Computed values

rVV10 gives BiPbAsI2 [P-6m2, No. 187] a lowest optical phonon frequency at Γ (imaginary shown as negative) of -39.52 cm^-1.

r²SCAN+rVV10 predicts that GeBi4Te7 [P-3m1, No. 164] has a theoretical smallest valence-to-conduction band gap at the same k-point of 0.611 eV. When GeBi4Te7 (P-3m1) is measured, the band gap is 0.22 eV (0 K).